Calculated properties

hybrid DFT (HSE06) gives selenium-site bromine (next to 3 Cr and 1 In) in InCr4CoSe8 (I-4m2) (1 in 16) a density of states within about 0.4 eV of the Fermi level of 0.107 states/eV per atom, a spin polarisation near the Fermi level of 92.43 %, a net spin moment of the cell of 20.97 μB and a largest spin moment on one atom of 3.670 μB.
LC-ωPBE predicts that the neutral barium vacancy in Ba2LaRuO6 (R-3) (30-atom cell) (remark: not the ground state) has a computed gap between filled and empty levels of 4.774 eV, a net spin moment of the cell of 7 μB and a largest spin moment on one atom of 1.991 μB.